Calculated properties

At the DFT-PBEsol level, SrMgPt4Sn2 (R-3m) (+1.5% uniaxial strain along [0001]) shows a volume of 19.9 Å³/atom.

According to DFT-HSE06, ScAl3N4 (R3m) (-2.25% biaxial strain in the (11-20) plane) has a volume of 11.0 Å³/atom.